{"formula": "a shorted capacitor of tetragonal (P4mm) PbTiO3 (001) between Rh(001) electrodes", "case": "16 cation planes thick, ending in TiO2 below and PbO above, fcc Rh strained to fit the film, abrupt single-domain model, polarized away from the top interface, at the interface that the polarization points toward", "xc": "r²SCAN+rVV10", "remark": "not checked against measurements", "distance from the film's outermost cations to the electrode's first plane [Å]": 1.91, "buckling of the electrode's first plane [Å]": 0.01, "Bader charge of the nearer half of the electrode [e/nm²]": -0.31, "mean Bader charge of the film's outermost O [e]": -1.18, "greatest height of the film's O beyond its outermost cations [Å]": -0.20}
{"formula": "parallel-plate capacitor of wurtzite-type Al₀.₆₇Sc₀.₃₃N(0001) with both Pt(111) plates grounded", "case": "8 cation planes thick, ordered alloy with zigzag chains of the rarer cation, fcc Pt strained to fit the film, abrupt single-domain model, with Ru in place of the metal of the electrode's first plane at its top interface, polarized toward the top interface, at the interface that the polarization points away from", "xc": "r²SCAN+rVV10", "remark": "not checked against measurements", "distance from the film's outermost cations to the electrode's first plane [Å]": 2.57, "buckling of the electrode's first plane [Å]": 0.39, "Bader charge of the nearer half of the electrode [e/nm²]": 0.22, "mean Bader charge of the film's outermost N [e]": -1.82, "greatest height of the film's N beyond its outermost cations [Å]": 0.50}
{"formula": "a shorted capacitor of tetragonal (P4mm) BaTiO3 (001) between Pt(001) electrodes", "case": "17 cation planes thick, ending in BaO, fcc Pt strained to fit the film, abrupt single-domain model, with Sr in place of all the outermost cations at its top interface, polarized away from the top interface, at the interface that the polarization points away from", "xc": "r²SCAN+rVV10", "remark": "not checked against measurements", "distance from the film's outermost cations to the electrode's first plane [Å]": 2.65, "buckling of the electrode's first plane [Å]": 0.42, "Bader charge of the nearer half of the electrode [e/nm²]": -0.12, "mean Bader charge of the film's outermost O [e]": -1.18, "greatest height of the film's O beyond its outermost cations [Å]": 0.38}
{"formula": "parallel-plate capacitor of wurtzite-type ZnO(0001) with both Ag(111) plates grounded", "case": "8 cation planes thick, fcc Ag strained to fit the film, abrupt single-domain model, at the interface that the polarization points toward", "xc": "r²SCAN+rVV10", "remark": "not checked against measurements", "distance from the film's outermost cations to the electrode's first plane [Å]": 2.39, "buckling of the electrode's first plane [Å]": 0.13, "Bader charge of the nearer half of the electrode [e/nm²]": -1.39, "mean Bader charge of the film's outermost O [e]": -1.25, "greatest height of the film's O beyond its outermost cations [Å]": -0.67}
{"formula": "MIM capacitor of t-phase (P42/nmc) HfO₂ (100) with its Ta-terminated TaN(111) top and bottom electrodes shorted", "case": "8 cation planes thick, clamped to the polar phase's lattice, pseudocubic indices, fourfold axis in the plane along the polar phase's long axis, rock-salt TaN strained to fit the film, abrupt single-domain model, at the wider of its two interfaces", "xc": "r²SCAN+rVV10", "remark": "not checked against measurements; an electrode reconstructed; the film reconstructed here", "distance from the film's outermost cations to the electrode's first plane [Å]": 2.67, "buckling of the electrode's first plane [Å]": 0.21, "Bader charge of the nearer half of the electrode [e/nm²]": 4.67, "mean Bader charge of the film's outermost O [e]": -1.34, "greatest height of the film's O beyond its outermost cations [Å]": 1.47}
{"formula": "a shorted capacitor of polar (Pca21) Hf0.5Zr0.5O2 (111) between Ru(0001) electrodes", "case": "6 cation planes thick, ordered alloy, hcp Ru strained to fit the film, abrupt single-domain model, polarization counted from cubic fluorite, with Sr in place of all the outermost cations and 1 O removed for each outermost cation at its top interface, polarized away from the top interface, polarity named as it started, at the interface that the polarization points away from", "xc": "r²SCAN+rVV10", "remark": "not checked against measurements; the film didn't stay uniform, so its phase and any polarization are only the starting ones; the film reconstructed here", "distance from the film's outermost cations to the electrode's first plane [Å]": 3.08, "buckling of the electrode's first plane [Å]": 0.13, "Bader charge of the nearer half of the electrode [e/nm²]": -0.01}
{"formula": "parallel-plate capacitor of wurtzite-type Al₀.₇₅Y₀.₂₅N(0001) with both Ni(111) plates grounded", "case": "N = 8 cation planes, ordered zigzag-chain alloy, fcc Ni electrodes strained to the film, atomically sharp single-domain model, at the interface P is directed toward", "xc": "r²SCAN+rVV10", "remark": "not checked against measurements", "distance from the film's outermost cations to the electrode's first plane [Å]": 2.27, "buckling of the electrode's first plane [Å]": 0.53, "Bader charge of the nearer half of the electrode [e/nm²]": -5.01, "mean magnetic moment in the electrode's first plane [μB]": 0.60, "mean Bader charge of the film's outermost N [e]": -2.23, "greatest height of the film's N beyond its outermost cations [Å]": -0.15}
{"formula": "parallel-plate capacitor of wurtzite-type Al₀.₆₇Sc₀.₃₃N(0001) with both W(110) plates grounded", "case": "10 cation planes thick, ordered alloy with zigzag chains of the rarer cation, bcc W strained to fit the film, abrupt single-domain model, at the interface that the polarization points away from", "xc": "r²SCAN+rVV10", "remark": "not checked against measurements", "distance from the film's outermost cations to the electrode's first plane [Å]": 2.57, "buckling of the electrode's first plane [Å]": 0.25, "Bader charge of the nearer half of the electrode [e/nm²]": 3.33, "mean Bader charge of the film's outermost N [e]": -2.01, "greatest height of the film's N beyond its outermost cations [Å]": 0.91}
{"formula": "TaC/Al₀.₇₅Y₀.₂₅N/TaC stack in short circuit ((0001)-oriented wurtzite film, Ta-terminated (111) electrodes)", "case": "8 cation layers thick, ordered alloy with zigzag minority-cation chains, rock-salt TaC strained to match the film, abrupt single-domain model, interface with the polarization pointing toward it", "xc": "r²SCAN+rVV10", "remark": "not checked against measurements; the electrode is strained by up to 6.2%", "distance from the film's outermost cations to the electrode's first plane [Å]": 2.42, "buckling of the electrode's first plane [Å]": 0.16, "Bader charge of the nearer half of the electrode [e/nm²]": 0.70, "mean Bader charge of the film's outermost N [e]": -2.28, "greatest height of the film's N beyond its outermost cations [Å]": -0.01}
{"formula": "a shorted capacitor of wurtzite AlN (0001) between Ti-ended TiN(111) electrodes", "case": "8 cation planes thick, rock-salt TiN strained to fit the film, abrupt single-domain model, with 1/3 N added for each outermost cation at its top interface, polarized toward the top interface, at the interface that the polarization points away from", "xc": "r²SCAN+rVV10", "remark": "not checked against measurements", "distance from the film's outermost cations to the electrode's first plane [Å]": 2.62, "buckling of the electrode's first plane [Å]": 0.00, "Bader charge of the nearer half of the electrode [e/nm²]": 5.43, "mean Bader charge of the film's outermost N [e]": -2.27, "greatest height of the film's N beyond its outermost cations [Å]": 0.59}
{"formula": "ferroelectric Pca2_1 HfO₂(001) film sandwiched between W(110) electrodes under short-circuit conditions", "case": "8 cation planes thick, bcc W strained to fit the film, abrupt single-domain model, polarization counted from cubic fluorite, with 1 O added for each outermost cation at its top interface, polarized toward the top interface, at the interface that the polarization points toward", "xc": "r²SCAN+rVV10", "remark": "not checked against measurements", "distance from the film's outermost cations to the electrode's first plane [Å]": 2.75, "buckling of the electrode's first plane [Å]": 0.50, "Bader charge of the nearer half of the electrode [e/nm²]": 7.19, "mean Bader charge of the film's outermost O [e]": -1.24, "greatest height of the film's O beyond its outermost cations [Å]": 1.34}
{"formula": "parallel-plate capacitor of wurtzite-type Al₀.₆₇Sc₀.₃₃N(0001) with both Au(001) plates grounded", "case": "8 cation planes, zigzag-chain ordered alloy of the minority cation, fcc Au clamped to the film's in-plane lattice parameter, abrupt single-domain supercell, at the interface facing the tail of P", "xc": "r²SCAN+rVV10", "remark": "not checked against measurements", "distance from the film's outermost cations to the electrode's first plane [Å]": 2.59, "buckling of the electrode's first plane [Å]": 0.52, "Bader charge of the nearer half of the electrode [e/nm²]": 0.83, "mean Bader charge of the film's outermost N [e]": -1.89, "greatest height of the film's N beyond its outermost cations [Å]": 0.54}
{"formula": "short-circuited capacitor of tetragonal P4mm BaTiO₃(001) with O-terminated RuO₂(110) electrodes", "case": "11 cation planes thick, ending in BaO, rutile RuO2 strained to fit the film, single domain, polarity named as it started, at the interface that the polarization points toward", "xc": "r²SCAN+rVV10", "remark": "not checked against measurements; the film didn't stay uniform, so its phase and any polarization are only the starting ones; an interface reacted", "distance from the film's outermost cations to the electrode's first plane [Å]": 1.99, "buckling of the electrode's first plane [Å]": 0.18, "Bader charge of the nearer half of the electrode [e/nm²]": -1.76, "mean Bader charge of the film's outermost O [e]": -1.18, "greatest height of the film's O beyond its outermost cations [Å]": 1.08}
{"formula": "ferroelectric Pca2_1 Hf₀.₅Zr₀.₅O₂(001) film sandwiched between W(110) electrodes under short-circuit conditions", "case": "8 cation planes thick, ordered alloy, bcc W strained to fit the film, abrupt single-domain model, polarization counted from cubic fluorite, with Mo in place of the metal of the electrode's first plane at its top interface, polarized away from the top interface, at the interface that the polarization points toward", "xc": "r²SCAN+rVV10", "remark": "not checked against measurements", "distance from the film's outermost cations to the electrode's first plane [Å]": 2.55, "buckling of the electrode's first plane [Å]": 0.33, "Bader charge of the nearer half of the electrode [e/nm²]": -0.08, "mean Bader charge of the film's outermost O [e]": -1.26, "greatest height of the film's O beyond its outermost cations [Å]": 0.90}
{"formula": "shorted capacitor of wurtzite Al0.67Sc0.33N (0001) on Pt(111) and under Ti(0001)", "case": "8 cation planes thick, ordered alloy with zigzag chains of the rarer cation, fcc Pt and hcp Ti strained to fit the film, single domain, polarized toward the top interface, at the interface that the polarization points away from", "xc": "r²SCAN+rVV10", "remark": "not checked against measurements; an electrode reconstructed; an interface reacted", "distance from the film's outermost cations to the electrode's first plane [Å]": 2.56, "buckling of the electrode's first plane [Å]": 0.41, "Bader charge of the nearer half of the electrode [e/nm²]": 0.47, "mean Bader charge of the film's outermost N [e]": -1.84, "greatest height of the film's N beyond its outermost cations [Å]": 0.48}
{"formula": "wurtzite-type Al₀.₈₆B₀.₁₄N(0001) layer contacted on both sides by grounded MoSi₂(110) electrodes", "case": "8 cation planes thick, ordered alloy with zigzag chains of the rarer cation, tetragonal MoSi2 strained to fit the film, abrupt single-domain model, at the interface that the polarization points away from", "xc": "r²SCAN+rVV10", "remark": "not checked against measurements; an electrode reconstructed", "distance from the film's outermost cations to the electrode's first plane [Å]": 2.59, "buckling of the electrode's first plane [Å]": 0.76, "Bader charge of the nearer half of the electrode [e/nm²]": 5.08, "mean Bader charge of the film's outermost N [e]": -2.24, "greatest height of the film's N beyond its outermost cations [Å]": 0.75}
{"formula": "a shorted capacitor of tetragonal (P4mm) PbZr0.5Ti0.5O3 (001) between Ir(001) electrodes", "case": "17 cation planes thick, ending in PbO, ordered alloy, fcc Ir strained to fit the film, abrupt single-domain model, at the interface that the polarization points away from", "xc": "r²SCAN+rVV10", "remark": "not checked against measurements", "distance from the film's outermost cations to the electrode's first plane [Å]": 2.61, "buckling of the electrode's first plane [Å]": 0.19, "Bader charge of the nearer half of the electrode [e/nm²]": 1.27, "mean Bader charge of the film's outermost O [e]": -1.08, "greatest height of the film's O beyond its outermost cations [Å]": 0.63}
{"formula": "a shorted capacitor of tetragonal (P4mm) PbTiO3 (001) between Al(001) electrodes", "case": "16 cation planes thick, ending in TiO2 below and PbO above, fcc Al strained to fit the film, abrupt single-domain model, polarized toward the top interface, at the interface that the polarization points toward", "xc": "r²SCAN+rVV10", "remark": "not checked against measurements", "distance from the film's outermost cations to the electrode's first plane [Å]": 2.76, "buckling of the electrode's first plane [Å]": 0.22, "Bader charge of the nearer half of the electrode [e/nm²]": -0.54, "mean Bader charge of the film's outermost O [e]": -1.16, "greatest height of the film's O beyond its outermost cations [Å]": -0.58}
{"formula": "a shorted capacitor of wurtzite Al0.86B0.14N (0001) between Nb-ended NbN(111) electrodes", "case": "8 cation planes thick, ordered alloy with zigzag chains of the rarer cation, rock-salt NbN strained to fit the film, single domain, at the interface that the polarization points toward", "xc": "r²SCAN+rVV10", "remark": "not checked against measurements; an electrode reconstructed; an interface reacted; the film reconstructed here", "distance from the film's outermost cations to the electrode's first plane [Å]": 2.63, "buckling of the electrode's first plane [Å]": 0.40, "Bader charge of the nearer half of the electrode [e/nm²]": -1.17, "mean Bader charge of the film's outermost N [e]": -2.32, "greatest height of the film's N beyond its outermost cations [Å]": 1.24}
{"formula": "short-circuited TiN(111)/Pca2_1-Hf₀.₅Zr₀.₅O₂(001)/TiN(111) heterostructure with each electrode terminated by its Ti plane", "case": "8 cation planes thick, ordered alloy, rock-salt TiN strained to fit the film, abrupt single-domain model, polarization counted from cubic fluorite, with Ru in place of the metal of the electrode's first plane at its top interface, polarized away from the top interface, at the interface that the polarization points toward", "xc": "r²SCAN+rVV10", "remark": "not checked against measurements; the film became distorted at an interface; the film reconstructed here", "distance from the film's outermost cations to the electrode's first plane [Å]": 2.65, "buckling of the electrode's first plane [Å]": 0.21, "Bader charge of the nearer half of the electrode [e/nm²]": 5.24, "mean Bader charge of the film's outermost O [e]": -1.41, "greatest height of the film's O beyond its outermost cations [Å]": 1.56}
{"formula": "a shorted capacitor of polar (Pca21) Hf0.5Zr0.5O2 (001) on Ti-ended TiN(111) and under Mo(110)", "case": "8 cation planes thick, ordered alloy, rock-salt TiN and bcc Mo strained to fit the film, abrupt single-domain model, polarization counted from cubic fluorite, polarized toward the top interface, at the interface that the polarization points toward", "xc": "r²SCAN+rVV10", "remark": "not checked against measurements", "distance from the film's outermost cations to the electrode's first plane [Å]": 2.55, "buckling of the electrode's first plane [Å]": 0.36, "Bader charge of the nearer half of the electrode [e/nm²]": 0.21, "mean Bader charge of the film's outermost O [e]": -1.26, "greatest height of the film's O beyond its outermost cations [Å]": 1.13}
{"formula": "shorted metal/Al₀.₆₇Sc₀.₃₃N/metal structure ((0001)-oriented wurtzite film, Co(0001) electrodes)", "case": "8 cation planes thick, ordered alloy with zigzag chains of the rarer cation, hcp Co strained to fit the film, abrupt single-domain model, at the interface that the polarization points away from", "xc": "r²SCAN+rVV10", "remark": "not checked against measurements; an electrode reconstructed", "distance from the film's outermost cations to the electrode's first plane [Å]": 2.43, "buckling of the electrode's first plane [Å]": 0.31, "Bader charge of the nearer half of the electrode [e/nm²]": 2.63, "mean magnetic moment in the electrode's first plane [μB]": 1.86, "mean Bader charge of the film's outermost N [e]": -1.98, "greatest height of the film's N beyond its outermost cations [Å]": 0.84}
{"formula": "short-circuited Rh/o-Hf₀.₅Zr₀.₅O₂/Rh heterostructure (polar Pca2_1 phase, all layers (111)-oriented)", "case": "6 cation planes thick, ordered alloy, fcc Rh strained to fit the film, abrupt single-domain model, polarization counted from cubic fluorite, with 1/2 H added for each outermost cation at its top interface, polarized toward the top interface, at the interface that the polarization points away from", "xc": "r²SCAN+rVV10", "remark": "not checked against measurements", "distance from the film's outermost cations to the electrode's first plane [Å]": 2.87, "buckling of the electrode's first plane [Å]": 0.13, "Bader charge of the nearer half of the electrode [e/nm²]": 0.97, "mean Bader charge of the film's outermost O [e]": -1.22, "greatest height of the film's O beyond its outermost cations [Å]": 0.98}